Simulation summary

- In2GaAlSbAs3 (space group Pmm2), +1% uniaxial strain along [010]: PW91 ΔE vs. the undeformed cell 0.475 meV per atom, applied uniaxial stress (σ > 0 for tension) 0.639 GPa
- N3NbTa2 (space group P-6m2): GGA-PBE unit-cell edge length a 2.955 Å, lattice parameter c 8.684 Å, density ρ 12.57 g/cm³, mean NN distance 2.234 Å, min. N–1NN distance 2.231 Å, longest N bond length in the first coordination shell 2.241 Å